First-principles data

[r2SCAN+rVV10] C₁₂H₃₂N₂O₉ (C2): hole mass (along a) = 8.3 m_e, hole mass (along b) = 15 m_e
[r2SCAN] Ba₂Ti₃Ru₄O₁₈ (P2₁/c): hole mass (at 3° from c) = 3.8 m_e, hole mass (along b) = 28 m_e, hole mass (at 3° from the normal to the bc plane) = 31 m_e
[r2SCAN+rVV10] C₁₁H₁₉N₃O₃ (P1): hole mass (at 27° from a) = 6.7 m_e, hole mass (at 10° from [10−1]) = 10 m_e, hole mass (at 10° from the normal to the ac plane) = 29 m_e
[r2SCAN+rVV10] Ba₈P₅H (I4̄): hole mass (in the ab plane) = 1.9 m_e, hole mass (along c) = 1.6 m_e
[r2SCAN] chalcopyrite CuAlS2 (I-42d): hole mass (in the ab plane) = 1.9 m_e, hole mass (along c) = 1.1 m_e [lab value: hole mass 1.1 m_e (single crystal, heavy holes, topmost valence band V1, from exciton translation mass 1.0-1.3, exciton reflectivity analysis)]
[r2SCAN+rVV10] ZnBeTe₂ (Cm): hole mass (along b) = 0.30 m_e, hole mass (at 11° from [10−1]) = 0.90 m_e, hole mass (at 30° from the normal to the ab plane) = 1.0 m_e
[r2SCAN+U+rVV10] CsCaMnCl6 (C2): hole mass (at 6° from [10−1]) = 12 m_e, hole mass (along b) = 24 m_e, hole mass (at 12° from [101]) = 32 m_e
[r2SCAN] KHgPdF₆ (C2): hole mass (at 10° from [10−1]) = 14 m_e